According to DFT-PBEsol, K2PdH6 [Fm-3m] has a lowest zone-centre optic mode frequency (negative when imaginary) of 116.0 cm⁻¹, a mean electronic dielectric constant ε∞ of 2.951, a direction-averaged n(0) of 1.718 and a double refraction (ne − no) of 0.000. According to DFT-r2SCAN, CdHg4Se3Te2 [Imm2] (-0.8% equibiaxial strain in (001)) has a lowest zone-centre optic mode frequency (negative when imaginary) of 11.86 cm⁻¹.